{"compound": "Ni2Co3Ir (10-10)", "space_group": "No. 164", "system": "film thickness 4.4 Å", "method": "PET-OMat-S (machine-learned potential)", "γ_surf [J m⁻²]": 2.3}